Ag2Se [Pnma], (010) surface, 7.2 Å film; r2SCAN meta-GGA; IP: 5.03 eV
Ga2InP3 [C2/m], (1 0 0) surface plane, 6.0 Å film; DFT (PBEsol); IP: 4.44 eV
BiO3Sr [R-3], (11-20) surface plane, 12.2 Å film; r²SCAN+D3(BJ)-ATM; IP: 5.22 eV
HITeZr, two-dimensional (2D) nanosheet; r2SCAN meta-GGA (remark: doubtful); IP: 4.60 eV
Br4CsSTa [C2], (1 0 0) surface plane, 5.6 Å film; SCAN+rVV10; IP: 6.93 eV
NaAgF2 [C2/m], (100) surface, 8.2 Å film; HSEsol; IP: 6.85 eV
Ge5S2Se2Te [Cm], (010) surface, 7.8 Å film; rev-vdW-DF2; IP: 4.95 eV
BeGeN2 [I-42d], (110) surface, 5.9 Å film; r²SCAN+SOC; IP: 6.22 eV
ordered Li3As0.5Sb0.5 [P-6m2], (11-20) surface plane, 6.7 Å film; BLYP; IP: 3.58 eV
B5P2AsSb2 [C2], (100) surface, 7.7 Å film; r2SCAN meta-GGA; IP: 4.93 eV
HgMgS3Zn [Imm2], (0 1 0) surface plane, 8.0 Å film; HSE06 hybrid DFT; IP: 6.38 eV
AlCdSSb [R3m], (11-20) surface plane, 10.6 Å film; N12; IP: 4.85 eV
BaBiHMg [P4/nmm], (1 0 0) surface plane, 9.4 Å film; r²SCAN+D3(BJ); IP: 3.43 eV
ordered Ga0.5Al0.5Se0.5S0.5 [P3m1], two-dimensional (2D) nanosheet, 2 layers; PBEsol+D3 (remark: doubtful); IP: 5.10 eV
PbSn4S5 [I4], (100) surface, 4.6 Å film; AM05; IP: 4.48 eV
As2Ca2Ra [P-3m1], (11-20) surface plane, 4.9 Å film; r2SCAN meta-GGA; IP: 3.48 eV
NiNbO4 [I41md], (110) surface, 9.3 Å film; HSE06 hybrid DFT; IP: 8.39 eV
La6PtSe5 [C2/m], (0 1 0) surface plane, 6.4 Å film; r²SCAN+SOC; IP: 2.63 eV
wurtzite-stannite CdGeLi2S4, (1 1 0) surface plane, 10.2 Å film; HSEsol; IP: 6.59 eV
S4Se2Sn3 [P-1], two-dimensional (2D) nanosheet, 1 layer; rev-vdW-DF2; IP: 6.62 eV
PtS5SeSn2, neutral Sn-site vacancy (next to 5 S and 1 Se) in a sheet, 27-atom cell; HSE12 (remark: doubtful); IP: 6.83 eV
MnNaO4Rb2 [P2_1/m], (0 1 0) surface plane, 5.9 Å film; r²SCAN+rVV10; IP: 3.43 eV
CeRbSe2 [R-3m], (11-20) surface plane, 4.3 Å film; r2SCAN meta-GGA (remark: doubtful: the cell isn't fully relaxed); IP: 3.40 eV
AgAlCd2S4 [I-42m], (1 0 0) surface plane, 14.3 Å film; r²SCAN+D3(BJ)-ATM; IP: 6.57 eV